| formula | space group | system | functional | remark | result |
|---|---|---|---|---|---|
| COH* → OH* + C* on the Si-terminated (210) facet of HfSi in the b < c < a axis setting | - | - | harmonic transition-state theory on RPBE//rev-vdW-DF2 | - | decadic logarithm of the forward rate coefficient in s⁻¹ at 200 °C 7.1; decadic logarithm of the forward rate coefficient in s⁻¹ at 300 °C 8.2; decadic logarithm of the forward rate coefficient in s⁻¹ at 400 °C 9.0 |
| gaseous MoH2(NH2NH)(EtCp) | - | - | ωB97X-D3(BJ) | - | dipole moment 3.66 D |
| amorphous AlF3 | - | ligand transfer F* + TiCl4 → Cl* + TiFCl3, which hands Cl to a top Al atom (originally bonded to 5 F), 1.39 nm² cell | transition-state theory on rev-vdW-DF2//r2SCAN+rVV10 | r2SCAN+rVV10 missed its lab check on barriers; a lower path may exist; one site of one small amorphous model; the barrier may be largely the molecule's release from another site; the products lie above the transition state | log10 of the reaction rate per free site (s⁻¹) from the gas at 1 Torr and 150 °C -0.5; log10 of the reaction rate per free site (s⁻¹) from the gas at 1 Torr and 250 °C -0.2; log10 of the reaction rate per free site (s⁻¹) from the gas at 1 Torr and 350 °C 0.0; log10 of the rate constant (s⁻¹) from the adsorbed state at 150 °C 3.8; log10 of the rate constant (s⁻¹) from the adsorbed state at 250 °C 5.4; log10 of the rate constant (s⁻¹) from the adsorbed state at 350 °C 6.5 |
| loss of one H atom from adsorbed CH3CH2I to the Mo(110) surface, leaving CH2CH2I* and H*, at an iodine precoverage of 5.3 atoms per nm² | - | slab area 1.12 × 10⁻¹⁴ cm² per cell | harmonic transition-state theory on r2SCAN+rVV10//rev-vdW-DF2 | the same calculation in rev-vdW-DF2 missed its lab check on clean surfaces' barriers; the barrier may be too high, as the path starts above the reactants' lowest state; the saddle is mainly another motion than the bond's breaking; further bonds break past the saddle | decadic logarithm of the forward rate coefficient in s⁻¹ at 200 °C 6.2; decadic logarithm of the forward rate coefficient in s⁻¹ at 300 °C 7.3; decadic logarithm of the forward rate coefficient in s⁻¹ at 400 °C 8.1 |
| aqueous cleavage of the Si-Si bond of SiH(OSiH3)(SiH3)-SiH3 (a cluster model of silicon's native oxide) by water (helped by NH3) | - | 3 additional explicit H₂O, etchant at 1 mol L⁻¹, associative reaction path | ωB97M-V/SMD//B3LYP-D4 | this method missed its lab check | gas-phase ΔE_el part of the activation Gibbs energy at 25 °C 61.0 kJ mol⁻¹; continuum solvation contribution to ΔG‡ at 25 °C -79.1 kJ mol⁻¹; ΔZPE term of the free-energy barrier ΔG‡ at 25 °C 11.2 kJ mol⁻¹; thermal enthalpy component of the free energy barrier at 25 °C -2.0 kJ mol⁻¹; contribution of the entropy of activation to ΔG‡ at 25 °C (−TΔS‡) 60.8 kJ mol⁻¹ |
| amorphous In-Ga-Zn oxide (In:Ga:Zn = 1:1:4) | - | O atom (neighbours Zn at 1.97 Å (which has 4 O), Zn at 1.98 Å (5 O), In at 2.10 Å (6 O), In at 2.27 Å (5 O)), defect-free, quenched sample 6, 1 eV broadening, energy scale calibrated to ZnO's measured peak | r2SCAN with a full core hole | such values missed their lab check; a learned potential made the glass | O K-edge onset energy (σ = 0.25 Mb) 531.50 eV; absorption-weighted mean photon energy ⟨E⟩ at the O K edge from 528 to 548 eV 538.57 eV; O K-edge XANES peak energy (peak 1 of 2) 532.9 eV; energy position of oxygen K-edge XANES peak 2 of 2 537.4 eV |
| reaction SiH3CH3* → CH3* + SiH3* on Si-terminated MnP-type RhSi(011) (axes b < a < c) precovered with 10.1 F per nm² | - | slab area 1.58 × 10⁻¹⁴ cm² per cell | rev-vdW-DF2 | this method missed its lab check on clean surfaces' barriers; the surface itself rearranges; the layer rearranges into a lower form than its reference; the layer has a lower arrangement that the search missed; the saddle has no imaginary mode on a rigid slab; counts from the reactant's rearranged layer; the top may be too high, as its layer is in a higher form than the reactant's; may include a further rebuilding of the surface | intrinsic activation energy of the surface step, from the adsorbed reactant 1.73 eV |
| substitutional Au on the Ti site in amorphous TiB2 | - | mean across local environments, one per site | r²SCAN | not checked against measurements; a learned potential made the glass | E_sub with μ_Au and μ_Ti set to the bulk elements 3.28 eV |
| gas-phase ligand-exchange intermediate (reactants WHCl4 + BH3, products WH2Cl3 + BH2Cl) | - | doublet, with both the old and the new bonds, off the path | PW6B95-D3(BJ)//ωB97X-D3(BJ) (ωB97X-V for some structures) | not checked against measurements; strong spin-orbit coupling is left out | relative enthalpy ΔH at 298 K (isolated reactants taken as zero) -93.1 kJ mol⁻¹ |
| polar Pca2₁ HfO2 with cation-site fractions of 9.38% La and 9.38% V | - | at zero stress, single quasirandom Hf26La3V3O64 supercell without domain walls, tensor axes: 1 long axis, 3 along P (P = 0 in fluorite) | DFT-LDA | not checked against measurements | stiffness coefficient C11 119 GPa; stiffness coefficient C22 301 GPa; stiffness coefficient C33 321 GPa; stiffness coefficient C23 93 GPa; stiffness coefficient C13 28 GPa; stiffness coefficient C12 38 GPa |
| H-free amorphous silicon oxycarbide with 9 at.% C (Si42C10O64 model) | - | reaction Si-C + HCl → Si-Cl + H-C of one molecule with one Si-C bond, for a single site chosen for its low-energy transition state, bond length 1.88 Å, the Si under attack bound to 2 O and 2 C and the departing C to 4 Si, Si–C–Si angles to the bond 87°, 109° and 139° | r2SCAN+rVV10 | the glass is a bond-switching model; rough, as the saddle's unstable mode wasn't resolved | ΔE_ZPE at the TS (vs. free gas + empty glass) 0.04 eV |
| (101) face of low-cristobalite SiO2 carrying 4.9 Cl atoms per nm² | - | one impact of a neutral 25 eV Ar atom, normal incidence, b(Cl) = 1.52 Å and b(Si) = 1.48 Å, with Cl 1.5 Å above and Si 0.5 Å below the top, T_s = 0 K | r2SCAN molecular dynamics | not checked against measurements; one trajectory, not a mean | relaxed depth of the retained Ar under the host's uppermost atom, negative when above 2.2 Å; distance from the Ar that stays to the nearest O atom (after relaxing) 2.64 Å; number of bonds of the slab remaining broken among retained atoms, after relaxation 0.00 |
| Na2Si2O5 in non-crystalline form | - | one H2 molecule, at one cell's bottleneck, in a ring of 2 Na, 3 Si and 5 O atoms, centred 1.74 Å from the nearest atom of the undisturbed glass, closest contact H to O 2.01 Å, at the transition state | r2SCAN+rVV10 | a learned potential made the glass; bonds of the glass change | maximum guest harmonic frequency in the frozen-host approximation 4330 cm-1; 2nd largest harmonic wavenumber of the guest species with the host immobilized 770 cm-1; 3rd highest harmonic eigenfrequency of the guest with the glass immobilised 710 cm-1; 4th highest harmonic vibrational wavenumber of the guest in the rigid glass 580 cm-1; 5th highest harmonic vibrational wavenumber of the guest in the rigid glass 370 cm-1 |
| 3C-carborundum | No. 216 | B_C-H_i pair, 3C polytype, charge +1, spin 1/2, about C2v symmetry, nucleus: Si with 4 C at 1.88 to 1.90 Å, 4.78 Å from the atom with the most spin, mean of 2 alike | r2SCAN on HSE06 geometries | probably depends on the cell's size | atomic spin population (Voronoi partitioning) 0.007 electrons |
| Ti on Ga's site with added H near the interface of amorphous Al2O3 on β-Ga2O3(-201) | - | 2.3 Å into β-Ga2O3 from interface 1 | HSE | one site in one model; its depth differs with its charge; not checked against measurements | binding energy (positive if bound) relative to interstitial H 4.3 Å into the β-Ga2O3 (Fermi level at the VBM of β-Ga2O3) -0.05 eV; binding energy (positive if bound) relative to interstitial H 4.3 Å into the β-Ga2O3 (Fermi level at mid-gap of β-Ga2O3) -0.05 eV; binding energy (positive if bound) relative to interstitial H 4.3 Å into the β-Ga2O3 (Fermi level at the CBM of β-Ga2O3) 0.13 eV |
| splitting of surface-bound SiH2I2 into surface-bound SiHI2 and H on the Ni/Si-terminated (111) face of NiSi already carrying 2.6 PF3 adsorbates per square nanometer | - | slab area 1.16 × 10⁻¹⁴ cm² per cell | harmonic transition-state theory on optB88-vdW//rev-vdW-DF2 | the same calculation in rev-vdW-DF2 missed its lab check on clean surfaces' barriers; an adsorbed state may be short-lived; the barrier may be too high, as the path starts above the reactants' lowest state; the layer rearranges into a higher form than its reference, and a lower one may exist | log10(k_rev/s⁻¹) at 300 °C, per site at unit coverages -4.7 |
| oxygen vacancy near the a-ZrO2/a-SiO2 interface | - | at a depth of 5.7 Å in amorphous ZrO2 from interface 2, 3-fold coordinated by Zr | TASK | one site in one model; a lower structure may be missing; the same calculation in HSE06 missed its lab check | defect effective U parameter centered on charge state +1 0.07 eV |
| alpha-aluminum(III) oxide | No. 167 | C_Al-V_Al pair, charge 0, spin 1, about C1 symmetry, nucleus: O with 3 Al at 1.87 to 1.94 Å, 9.36 Å from the atom with the most spin | HSE | the ground state is unsure | local p-channel spin population (PAW-sphere projection) 0.643 electrons |
| amorphous Ga-Zn oxide (Ga:Zn = 1:1) | - | O atom (bonded to 2 Ga and 2 Zn at 1.86 to 2.21 Å), defect-free, quenched sample 3 | HSE06 on r2SCAN geometries | such values missed their lab check; a learned potential made the glass; the sign means little, as η is near 1 | ¹⁷O quadrupolar coupling constant C_Q -2.37 MHz |
| ordered Ga0.875Al0.125As | No. 216 | point defect Ar_i, ordered alloy | DD-RSH-CAM | a lower state may be missing; this method missed its lab check | only thermodynamically stable charge state 0.00 e |
| clean GaP(110) | - | reaction Zn (adatom) + Ga (top layer) → Zn (top layer) + Ga (adatom) (incorporation of an adatom), 1.25 nm² cell | HSE06-D3(BJ)//r2SCAN+rVV10 | not checked against measurements | incorporation energy, negative if favourable -0.26 eV |
| hydroxylated m-HfO2(001) with 7.6 bridging OH/nm² | - | band of the O-H stretch of weakly hydrogen-bonded OH bonded to two Hf (one mode per cell) at the reacting site before the step O-H* + (O)2HfCl2* → (O)3HfCl* + HCl (earlier: HfCl4 binds at O-H and loses Cl as HCl, then the grafted group loses Cl as HCl to another O-H; one surface proton had also moved), computational cell 1.1 nm² in area | rev-vdW-DF2 | such values missed their lab check in r2SCAN+rVV10 | harmonic vibrational frequency 3652 cm-1 |
| gas-phase reaction Ru(C2H5)Cp(CO)2 + BCl3 → RuCpCl(CO)2 + BCl2CH2CH3 | - | - | PBE0-D3(BJ)//ωB97X-D3(BJ) | not checked against measurements | activation enthalpy at 298 K relative to the separated reactants on the singlet surface 35.2 kJ mol⁻¹ |
| a-InGaO (In:Ga = 2:1) | - | O atom (bonded to 3 In and 1 Ga at 1.85 to 2.38 Å), defect-free, melt-quenched sample 7 | HSE06 on r2SCAN geometries | such values missed their lab check; a learned potential made the glass | ¹⁷O quadrupolar coupling constant C_Q 3.28 MHz |